Crystal	Space group	System	Method	Remark	Result	experiment
ordered BaZr0.5Ti0.5O3	#225	(001)-plane biaxial strain: +1.5%, cell clamped out of plane	rigid-ion Morse (force field)	-	elastic strain energy 6.996 meV atom⁻¹; mean in-plane normal stress in the tension-positive convention 5.211 GPa	-
hafnium tungsten oxide HfWO4	#7	-	DFT (PBEsol)	doubtful: it includes the strain energy of another functional's geometry	E_f -2.57 eV per atom	-
ordered Mg0.5Zn0.5O	#156	biaxially strained by +0.5% in the (0001) plane	DFT (PBE)	-	cell volume per atom 12.3 A^3/atom	-
Cd2PI	#156	-	DFT (PBE)	-	calculated electronic band gap 0.15 eV	-
Ru2Ir5Co5	P3m1	-2.25% biaxial strain in the (0001) plane	r2SCAN meta-GGA	-	near-Fermi-level density of states (DOS, window half-width ≈ 0.4 eV) 0.943 states/eV per atom; spin polarization around the Fermi energy -6.92 %; largest single-site spin moment (m_max) 2.060 μ_B	-
lanthanum indium oxide LaInO3	#167	-	DFT-LDA	-	calculated direct band gap 2.926 eV	-
ordered GeS0.5Se0.5	-	2D form, biaxially strained in plane by -1.2%	DFT (PBE)	-	elastic strain energy 2.114 meV atom⁻¹; avg. in-plane σ_2D (tension > 0) -0.658 N/m	-
ordered In0.75Ga0.25N	#215	biaxially strained by +1.2% in the (110) plane	DFT (PBEsol)	-	mass density 6.685 g cm⁻³; average nearest-neighbor distance ⟨d_NN⟩ 2.050 Å; minimum first-shell coordination distance d_min of Ga 1.980 Å; maximum distance from Ga to its first-shell neighbors 1.990 Å; ε_⊥ (normal to the (110) plane) -0.876 %	-
Ti2Ga2SnGe	P4mm	-	DFT (PBE)	-	near-Fermi-level density of states (DOS, window half-width ≈ 0.2 eV) 0.642 states/eV per atom	-
magnesium titanium oxide MgTiO3	#148	lattice parameters set to MgSiO3 values	HSE06+D3(BJ)	-	calculated direct band gap 5.637 eV	unstrained MgTiO3 (R-3): band gap 3.7 eV (298 K)
ordered Ta0.5Nb0.5MoIr2Si2	#6	biaxially strained by -0.8% in the (001) plane	PET-OMat-S (machine-learned potential)	-	elastic strain energy 2.375 meV atom⁻¹; mean in-plane normal stress in the tension-positive convention -3.320 GPa	-
CrAuAg	Cmcm	-	DFT (PBE)	-	net magnetic moment μ 0.00 Bohr magnetons per atom	-
K2TaNbS6	Pmm2	-	DFT (PBE)	-	a-axis lattice constant 4.717 Å; unit cell dimension b 9.445 Å; cell length c 5.725 Å; mass density 3.544 g cm⁻³; average nearest-neighbor distance ⟨d_NN⟩ 2.525 Å; shortest Nb–X distance (X any atom) 2.207 Å	-
ordered Mg0.25Cd0.75O	#156	-	DFT (PBEsol)	-	cell volume per atom 15.2 A^3/atom	-
Fe-Co-Pd compound Fe9CoPd2	#123	biaxially strained by +1.5% in the (001) plane	AM05	-	net magnetic moment μ 2.24 Bohr magnetons per atom	-
Zr3SSe5	-	2D form	HSE06 hybrid DFT	-	conduction band minimum below the vacuum level 4.92 eV	-